DFT results

Crystal; Space group; Theory; Conduction-band effective mass [m0]
CeCmZr2O7; Imma; r2SCAN+U; 0.79
LiAcI4; C2/m; r2SCAN+rVV10; 0.97
KNaWS4; P21/m; r2SCAN+rVV10; 0.98
BaY2Si2O7F2; P-1; r²SCAN; 1.10
CeAsO3; P21/m; r2SCAN+U; 7.00
Cs5S2F; C2/c; r2SCAN+rVV10; 0.37
Sr6Cu(CN2)2N3; P21/c; r²SCAN; 1.00
KTlFe2Cl8; C2/m; r2SCAN+U+rVV10; 47.00
Mn2VO4(OH); Pnma; r2SCAN+U; 11.00
Cm(OH)3; P63/m; r²SCAN; 0.50
C15H15N3O2S; P-1; r2SCAN+rVV10; 5.60
Cs2RbOsO4; C2; r²SCAN; 2.30